First-principles data

compound; symmetry; system; theory; computed E_gap [eV]; expt.
triclinic Sb4Ta2O11; P-1; -; HSE06 hybrid DFT; 3.8; -
monoclinic Pt2Cu3Au3; P2/m; P2/m configuration, 67% heteroatomic pairs; optB88-vdW; 0.0; -
stibnite diantimony trisulfide; Pnma; strained +2.25% in shear between [001] and [010]; DFT-LDA; 1.2; unstrained Sb2S3 (orthorhombic, Pnma): band gap 1.72 eV (298 K, direct)
SbGa3Se6; P21/m; -; r2SCAN+rVV10; 1.0; -
RuCo3NiAg3; P1; P1 order with 53% unlike pairs; HSE06 hybrid DFT; 0.0; -
hexagonal Cu2Ge3; P63/mmc; fixed Au2Ge3 cell; HSEsol; 0.0; -
orthorhombic Ge2N2O; Cmc21; strained +1.12% in shear between [100] and [010]; DD-r2SCANH; 5.5; -
SrCa3Cu4; P3m1; -; r2SCAN+SOC; 0.0; -